{"compound": "an O vacancy with added 2 H near the interface of amorphous La2O3 on amorphous SiO2", "system": "1.8 Å into the amorphous La2O3 from interface 1", "method": "HISS", "remark": "one site in one model; a metastable level in HSE06; the passivant doesn't stay bonded at the defect; the defect moves or rebonds away from this site; includes a wider rearrangement of the stack; an unsure charge correction; its depth differs with its charge; the same calculation in HSE06 missed its lab check", "transition level above valence band of amorphous La2O3 (+4/+3) [eV]": 4.63}